Relaxed structures from a DFT study of Ir on Si's site at the perfect 60° dislocation in Si (Fd-3m)

They can include metastable forms and reference structures, such as a clean host or a free molecule. Learned potentials proposed many of the starting structures, and made any amorphous part.

The defect in the dipole's cell (IrSi575, net moment 1 μB), relaxed in r2SCAN:
576
Lattice="18.2425 -18.9558 -1.0481 21.6862 18.9558 0.6063 0 0 15.3992" pbc="T T T"
Si 23.826 -0.401 -0.181
Si 25.966 0.442 -0.192
Si 17.626 -2.76 -0.062
Si 19.833 -16.197 0.008
Si 22.114 -15.394 0.021
Si 20.049 -6.72 0.05
Si 22.261 -5.924 0.049
Si 15.475 -3.596 0.005
Si 22.107 -3.558 -0.034
Si 24.316 -2.739 -0.013
Si 15.495 -15.438 0.065
Si 15.644 -13.086 0.133
Si 22.28 -13.028 0.07
Si 17.849 -12.25 0.087
Si 24.551 -12.264 0.111
Si 17.892 -9.891 0.105
Si 24.597 -9.871 0.107
Si 20.103 -9.083 0.081
Si 13.497 -6.833 0.144
Si 26.844 -6.647 0.122
Si 15.64 -5.95 0.085
Si 29.098 -3.304 0.14
Si 11.292 -3.178 0.142
Si 13.54 -9.152 0.173
Si 26.851 -9.072 0.167
Si 29.095 -5.757 0.185
Si 11.34 -9.884 0.34
Si 31.538 -2.636 0.349
Si 10.887 -0.93 0.329
Si 32.237 -0.328 0.445
Si 9.122 -6.141 0.48
Si 38.799 -0.427 0.51
Si 34.513 0.39 0.515
Si 6.905 -6.78 0.603
Si 9.136 -3.854 0.587
Si 34.962 2.725 0.727
Si 4.978 -2.738 0.754
Si 30.801 3.84 0.894
Si 33.03 6.765 0.878
Si 5.427 -0.403 0.967
Si 7.703 0.316 1.036
Si 1.142 0.419 0.972
Si 30.814 6.127 1
Si 8.399 2.624 1.132
Si 28.591 9.87 1.138
Si 29.052 0.915 1.152
Si 28.645 3.164 1.339
Si 10.84 3.291 1.341
Si 10.84 5.745 1.295
Si 26.439 6.817 1.337
Si 13.08 9.059 1.312
Si 26.389 9.135 1.306
Si 24.297 13.075 1.347
Si 17.664 5.928 1.431
Si 24.299 5.93 1.396
Si 13.091 6.635 1.359
Si 19.891 6.72 1.436
Ir 19.837 9.048 1.397
Si 15.333 9.861 1.371
Si 22.001 9.871 1.376
Si 22.081 12.244 1.396
Si 15.381 12.253 1.37
Si 17.648 13.023 1.411
Si 24.443 15.429 1.416
Si 15.624 2.736 1.496
Si 22.313 2.744 1.545
Si 17.845 3.545 1.517
Si 24.464 3.578 1.476
Si 17.826 15.39 1.462
Si 20.107 16.188 1.474
Si 13.976 -0.449 1.673
Si 20.54 -0.413 1.728
Si 16.12 0.394 1.663
Si 22.719 0.401 1.737
Si 27.19 -0.293 1.756
Si 18.768 -15.397 1.945
Si 18.755 -3.567 1.88
Si 25.547 -3.496 1.944
Si 14.376 -2.803 1.924
Si 20.941 -2.761 1.869
Si 16.535 -16.242 1.969
Si 18.937 -13.037 2.001
Si 21.174 -12.233 1.996
Si 21.223 -9.866 2.005
Si 16.796 -9.099 2.035
Si 23.46 -9.076 2.022
Si 16.737 -6.744 2.011
Si 23.421 -6.697 1.985
Si 18.921 -5.928 1.967
Si 25.656 -5.881 2.023
Si 12.361 -3.903 2.046
Si 27.788 -2.608 2.001
Si 14.582 -12.267 2.066
Si 14.612 -9.929 2.094
Si 27.974 -9.921 2.111
Si 30.226 -6.621 2.135
Si 12.433 -6.187 2.121
Si 32.513 -5.883 2.243
Si 10.234 -9.163 2.303
Si 32.637 -3.498 2.281
Si 34.98 -2.766 2.348
Si 31.176 0.708 2.266
Si 10.226 -6.862 2.365
Si 35.509 -0.438 2.437
Si 5.856 -5.957 2.55
Si 8.116 -2.947 2.547
Si 37.774 0.378 2.454
Si 5.926 -3.629 2.647
Si 33.967 3.606 2.67
Si 10.84 -0.897 2.775
Si 31.76 2.933 2.76
Si 34.062 5.938 2.774
Si 2.187 -0.391 2.897
Si 4.471 0.415 2.935
Si 8.561 -0.664 2.957
Si 4.957 2.749 2.993
Si 29.719 6.828 2.975
Si 29.692 9.132 3.034
Si 7.301 3.471 3.059
Si 7.422 5.861 3.092
Si 27.553 6.049 3.243
Si 9.709 6.601 3.197
Si 11.96 9.903 3.22
Si 25.289 9.944 3.212
Si 12.146 2.624 3.321
Si 14.28 5.874 3.306
Si 23.192 6.718 3.319
Si 16.482 9.058 3.29
Si 23.108 9.068 3.304
Si 18.738 9.846 3.282
Si 18.775 12.228 3.316
Si 25.332 12.268 3.26
Si 21.006 13.034 3.332
Si 25.564 2.795 3.42
Si 14.394 3.492 3.386
Si 27.651 3.724 3.372
Si 21.009 5.912 3.372
Si 16.515 6.684 3.351
Si 21.182 15.395 3.388
Si 23.421 16.229 3.37
Si 12.686 0.305 3.501
Si 18.994 2.746 3.467
Si 21.178 3.545 3.451
Si 17.221 -0.422 3.631
Si 19.388 0.397 3.625
Si 23.931 -0.391 3.686
Si 26.098 0.487 3.686
Si 22.111 -3.553 3.816
Si 17.634 -2.767 3.795
Si 24.327 -2.74 3.84
Si 19.834 -16.194 3.859
Si 15.479 -15.437 3.901
Si 22.111 -15.386 3.87
Si 22.279 -13.023 3.919
Si 17.847 -12.252 3.934
Si 20.103 -9.083 3.929
Si 20.05 -6.718 3.896
Si 15.639 -5.957 3.94
Si 22.264 -5.92 3.897
Si 15.485 -3.601 3.85
Si 11.214 -2.998 3.856
Si 15.638 -13.082 3.971
Si 24.549 -12.26 3.958
Si 17.891 -9.891 3.953
Si 24.596 -9.87 3.956
Si 26.851 -9.072 4.015
Si 13.509 -6.873 4.048
Si 26.841 -6.649 3.971
Si 29.089 -5.762 4.031
Si 29.083 -3.312 3.982
Si 13.543 -9.185 4.052
Si 11.336 -9.909 4.195
Si 31.506 -2.642 4.188
Si 32.067 -0.307 4.207
Si 9.13 -6.095 4.317
Si 34.411 0.402 4.324
Si 6.913 -6.753 4.444
Si 9.127 -3.796 4.411
Si 38.812 -0.434 4.365
Si 5.003 -2.739 4.621
Si 34.937 2.727 4.561
Si 33.02 6.737 4.736
Si 1.132 0.425 4.816
Si 30.809 3.781 4.769
Si 5.527 -0.415 4.858
Si 30.804 6.08 4.862
Si 7.872 0.294 4.974
Si 8.432 2.629 4.992
Si 28.584 9.894 4.976
Si 10.846 5.748 5.15
Si 26.424 6.859 5.131
Si 26.373 9.168 5.122
Si 10.854 3.298 5.2
Si 24.298 5.938 5.243
Si 13.095 6.635 5.211
Si 13.092 9.057 5.159
Si 19.845 9.06 5.241
Si 15.35 9.859 5.223
Si 22.044 9.885 5.234
Si 15.39 12.246 5.219
Si 22.09 12.244 5.248
Si 24.298 13.073 5.211
Si 15.609 2.722 5.344
Si 28.723 2.984 5.326
Si 24.452 3.584 5.332
Si 17.671 5.902 5.287
Si 19.884 6.698 5.288
Si 17.66 13.001 5.261
Si 17.835 15.372 5.305
Si 24.46 15.427 5.281
Si 20.108 16.185 5.323
Si 22.306 2.749 5.391
Si 17.825 3.536 5.369
Si 13.839 -0.504 5.497
Si 16.007 0.374 5.499
Si 20.553 -0.416 5.56
Si 22.718 0.405 5.554
Si 18.76 -3.572 5.734
Si 20.944 -2.763 5.72
Si 27.252 -0.319 5.682
Si 16.52 -16.239 5.81
Si 18.76 -15.401 5.793
Si 21.171 -12.236 5.847
Si 23.418 -6.702 5.836
Si 18.929 -5.93 5.818
Si 12.286 -3.739 5.809
Si 25.544 -3.507 5.798
Si 14.373 -2.813 5.762
Si 18.933 -13.041 5.851
Si 14.6 -12.281 5.922
Si 21.22 -9.869 5.856
Si 16.801 -9.097 5.886
Si 23.459 -9.081 5.873
Si 16.745 -6.742 5.861
Si 12.382 -6.065 5.937
Si 25.653 -5.889 5.876
Si 27.791 -2.639 5.86
Si 14.628 -9.954 5.954
Si 27.979 -9.916 5.958
Si 30.23 -6.615 5.982
Si 10.232 -9.146 6.14
Si 32.517 -5.875 6.088
Si 32.64 -3.485 6.12
Si 10.215 -6.843 6.204
Si 34.984 -2.768 6.186
Si 35.471 -0.432 6.243
Si 31.377 0.65 6.225
Si 37.754 0.381 6.284
Si 5.874 -5.951 6.407
Si 8.178 -2.947 6.42
Si 29.098 0.883 6.407
Si 5.971 -3.62 6.512
Si 34.01 3.612 6.535
Si 31.821 2.933 6.634
Si 34.079 5.941 6.63
Si 2.166 -0.388 6.727
Si 4.431 0.427 6.745
Si 4.957 2.755 6.835
Si 29.709 6.848 6.814
Si 8.762 -0.722 6.914
Si 7.301 3.486 6.899
Si 7.422 5.871 6.937
Si 29.689 9.149 6.871
Si 9.709 6.608 7.045
Si 27.578 3.893 7.134
Si 27.503 6.176 7.059
Si 23.138 9.084 7.15
Si 11.968 9.908 7.068
Si 25.319 9.917 7.086
Si 25.354 12.255 7.115
Si 12.148 2.592 7.18
Si 14.389 3.48 7.238
Si 14.279 5.865 7.158
Si 21.016 5.909 7.217
Si 16.513 6.68 7.197
Si 23.198 6.731 7.17
Si 16.477 9.059 7.156
Si 18.708 9.854 7.171
Si 18.767 12.218 7.184
Si 21 13.028 7.181
Si 21.172 15.387 7.237
Si 23.404 16.233 7.213
Si 18.997 2.743 7.314
Si 25.566 2.793 7.258
Si 21.181 3.55 7.304
Si 17.219 -0.421 7.446
Si 12.748 0.277 7.425
Si 23.827 -0.403 7.521
Si 19.396 0.396 7.455
Si 25.965 0.442 7.509
Si 17.624 -2.763 7.638
Si 19.833 -16.198 7.707
Si 22.114 -15.394 7.72
Si 20.048 -6.722 7.749
Si 22.26 -5.924 7.748
Si 15.473 -3.599 7.705
Si 22.107 -3.56 7.667
Si 24.316 -2.74 7.687
Si 15.494 -15.44 7.764
Si 15.644 -13.087 7.833
Si 22.28 -13.028 7.769
Si 17.849 -12.251 7.786
Si 24.552 -12.265 7.81
Si 17.892 -9.892 7.804
Si 24.599 -9.872 7.807
Si 20.102 -9.084 7.78
Si 13.495 -6.835 7.843
Si 26.846 -6.647 7.822
Si 15.638 -5.952 7.785
Si 29.1 -3.306 7.84
Si 11.292 -3.179 7.842
Si 13.536 -9.153 7.871
Si 26.856 -9.071 7.866
Si 29.098 -5.759 7.885
Si 11.334 -9.884 8.038
Si 31.541 -2.638 8.049
Si 10.886 -0.93 8.029
Si 32.238 -0.33 8.145
Si 9.122 -6.14 8.18
Si 38.799 -0.429 8.21
Si 34.515 0.382 8.215
Si 6.906 -6.779 8.302
Si 9.136 -3.854 8.286
Si 34.963 2.72 8.428
Si 4.978 -2.738 8.454
Si 30.8 3.841 8.594
Si 33.028 6.766 8.577
Si 5.426 -0.404 8.666
Si 7.702 0.315 8.735
Si 1.142 0.419 8.671
Si 30.812 6.127 8.699
Si 8.399 2.623 8.832
Si 28.592 9.87 8.838
Si 29.052 0.916 8.852
Si 28.645 3.165 9.039
Si 10.839 3.29 9.04
Si 10.84 5.743 8.995
Si 26.437 6.821 9.036
Si 13.086 9.057 9.013
Si 26.394 9.139 9.006
Si 24.293 13.075 9.048
Si 17.674 5.907 9.132
Si 24.296 5.936 9.096
Si 13.091 6.632 9.058
Si 19.885 6.704 9.131
Si 19.837 9.064 9.1
Si 15.34 9.859 9.071
Si 22.041 9.88 9.076
Si 22.089 12.239 9.094
Si 15.388 12.25 9.07
Si 17.658 13.013 9.111
Si 24.444 15.427 9.116
Si 15.62 2.722 9.195
Si 22.313 2.745 9.245
Si 17.829 3.542 9.215
Si 24.462 3.583 9.176
Si 17.829 15.379 9.16
Si 20.108 16.187 9.174
Si 13.972 -0.46 9.373
Si 20.54 -0.414 9.428
Si 16.111 0.385 9.362
Si 22.717 0.403 9.437
Si 27.19 -0.293 9.456
Si 18.768 -15.397 9.644
Si 18.754 -3.569 9.579
Si 25.547 -3.496 9.644
Si 14.372 -2.81 9.625
Si 20.939 -2.762 9.569
Si 16.535 -16.243 9.669
Si 18.938 -13.038 9.701
Si 21.174 -12.233 9.695
Si 21.223 -9.866 9.704
Si 16.795 -9.1 9.734
Si 23.461 -9.076 9.721
Si 16.736 -6.746 9.71
Si 23.422 -6.698 9.685
Si 18.92 -5.929 9.666
Si 25.656 -5.881 9.723
Si 12.358 -3.908 9.746
Si 27.789 -2.608 9.701
Si 14.582 -12.267 9.766
Si 14.61 -9.929 9.792
Si 27.977 -9.921 9.811
Si 30.229 -6.623 9.836
Si 12.431 -6.19 9.821
Si 32.517 -5.886 9.943
Si 10.232 -9.164 10.004
Si 32.64 -3.501 9.983
Si 34.984 -2.776 10.048
Si 31.176 0.708 9.965
Si 10.225 -6.863 10.065
Si 35.512 -0.444 10.139
Si 8.117 -2.947 10.246
Si 37.775 0.376 10.154
Si 5.858 -5.956 10.25
Si 5.928 -3.628 10.347
Si 33.967 3.605 10.368
Si 10.84 -0.898 10.475
Si 31.76 2.934 10.459
Si 34.061 5.938 10.472
Si 2.186 -0.392 10.596
Si 4.471 0.415 10.635
Si 8.561 -0.664 10.656
Si 4.957 2.749 10.693
Si 29.718 6.829 10.675
Si 29.691 9.132 10.736
Si 7.3 3.471 10.758
Si 7.422 5.861 10.792
Si 27.551 6.051 10.942
Si 9.709 6.601 10.896
Si 11.964 9.902 10.92
Si 25.303 9.942 10.924
Si 12.146 2.623 11.021
Si 14.282 5.873 11.004
Si 16.516 6.686 11.042
Si 23.189 6.728 11.019
Si 16.478 9.064 11.007
Si 23.134 9.082 10.991
Si 18.711 9.857 11.028
Si 18.771 12.221 11.035
Si 25.337 12.268 10.957
Si 21.006 13.03 11.029
Si 25.564 2.797 11.117
Si 14.393 3.491 11.083
Si 21.175 3.556 11.148
Si 27.65 3.725 11.072
Si 21.008 5.913 11.061
Si 21.181 15.389 11.088
Si 23.42 16.228 11.069
Si 12.685 0.304 11.2
Si 18.993 2.745 11.161
Si 17.22 -0.425 11.329
Si 19.384 0.398 11.323
Si 23.93 -0.388 11.384
Si 26.098 0.488 11.384
Si 22.111 -3.553 11.514
Si 17.632 -2.768 11.494
Si 24.326 -2.738 11.539
Si 19.834 -16.194 11.559
Si 15.479 -15.437 11.6
Si 22.111 -15.386 11.569
Si 22.279 -13.023 11.619
Si 17.847 -12.252 11.634
Si 20.103 -9.083 11.628
Si 20.05 -6.718 11.595
Si 15.638 -5.958 11.64
Si 22.264 -5.92 11.596
Si 15.485 -3.603 11.55
Si 11.214 -2.999 11.555
Si 15.638 -13.082 11.671
Si 24.549 -12.26 11.657
Si 17.891 -9.891 11.652
Si 24.596 -9.87 11.655
Si 26.85 -9.072 11.714
Si 13.509 -6.875 11.747
Si 26.841 -6.649 11.67
Si 29.089 -5.762 11.73
Si 29.084 -3.312 11.681
Si 13.543 -9.186 11.752
Si 11.336 -9.909 11.895
Si 31.506 -2.642 11.887
Si 32.067 -0.307 11.906
Si 9.131 -6.095 12.018
Si 34.411 0.402 12.023
Si 6.915 -6.752 12.144
Si 9.127 -3.796 12.111
Si 38.812 -0.435 12.066
Si 5.004 -2.739 12.32
Si 34.937 2.727 12.26
Si 33.02 6.738 12.435
Si 1.132 0.425 12.516
Si 30.809 3.781 12.469
Si 5.528 -0.415 12.557
Si 30.804 6.081 12.561
Si 7.872 0.294 12.673
Si 8.432 2.629 12.693
Si 28.591 9.895 12.686
Si 10.845 5.748 12.849
Si 26.426 6.86 12.833
Si 26.381 9.17 12.828
Si 10.855 3.298 12.899
Si 24.299 5.94 12.937
Si 13.094 6.635 12.908
Si 13.088 9.057 12.868
Si 15.345 9.858 12.922
Si 22.046 9.882 12.923
Si 15.388 12.246 12.925
Si 22.093 12.242 12.945
Si 24.3 13.072 12.907
Si 15.609 2.723 13.041
Si 28.723 2.984 13.025
Si 24.453 3.586 13.03
Si 17.67 5.904 12.98
Si 19.881 6.701 12.981
Si 19.844 9.062 12.962
Si 17.659 12.999 12.962
Si 17.836 15.37 13.019
Si 24.461 15.427 12.979
Si 20.108 16.183 13.022
Si 22.305 2.756 13.086
Si 17.824 3.538 13.063
Si 13.84 -0.503 13.195
Si 16.008 0.375 13.196
Si 20.553 -0.414 13.256
Si 22.716 0.41 13.253
Si 18.76 -3.57 13.432
Si 20.944 -2.761 13.418
Si 27.252 -0.319 13.38
Si 16.52 -16.238 13.511
Si 18.76 -15.4 13.492
Si 21.171 -12.236 13.546
Si 23.417 -6.702 13.535
Si 18.929 -5.929 13.517
Si 12.286 -3.739 13.509
Si 25.543 -3.506 13.497
Si 14.374 -2.812 13.462
Si 18.933 -13.04 13.55
Si 14.6 -12.28 13.622
Si 21.219 -9.869 13.555
Si 16.802 -9.097 13.586
Si 23.458 -9.081 13.572
Si 16.745 -6.741 13.561
Si 12.384 -6.065 13.637
Si 25.652 -5.889 13.575
Si 27.79 -2.639 13.559
Si 14.63 -9.953 13.654
Si 27.974 -9.916 13.659
Si 30.226 -6.614 13.683
Si 10.238 -9.146 13.843
Si 32.511 -5.873 13.788
Si 32.637 -3.483 13.822
Si 10.216 -6.843 13.904
Si 34.98 -2.761 13.887
Si 35.47 -0.426 13.945
Si 31.376 0.651 13.924
Si 37.754 0.381 13.984
Si 5.875 -5.952 14.107
Si 8.178 -2.947 14.121
Si 29.098 0.883 14.106
Si 5.971 -3.62 14.212
Si 34.01 3.615 14.233
Si 31.821 2.934 14.333
Si 34.079 5.943 14.329
Si 2.167 -0.387 14.427
Si 4.432 0.427 14.445
Si 4.957 2.755 14.535
Si 29.71 6.848 14.514
Si 8.763 -0.722 14.614
Si 7.3 3.486 14.599
Si 7.421 5.871 14.637
Si 29.696 9.149 14.574
Si 9.708 6.608 14.745
Si 27.579 3.892 14.835
Si 27.504 6.175 14.758
Si 23.121 9.073 14.841
Si 11.96 9.908 14.768
Si 25.314 9.919 14.792
Si 25.352 12.254 14.813
Si 12.149 2.593 14.88
Si 14.392 3.483 14.936
Si 14.276 5.867 14.856
Si 21.015 5.921 14.905
Si 16.511 6.682 14.889
Si 23.202 6.723 14.871
Si 16.477 9.057 14.869
Si 18.73 9.847 14.914
Si 18.775 12.228 14.905
Si 21.005 13.03 14.876
Si 21.175 15.392 14.938
Si 23.407 16.234 14.911
Si 18.996 2.748 15.008
Si 25.566 2.792 14.955
Si 21.18 3.548 15.007
Si 17.221 -0.417 15.144
Si 12.749 0.279 15.124
Si 19.4 0.398 15.153
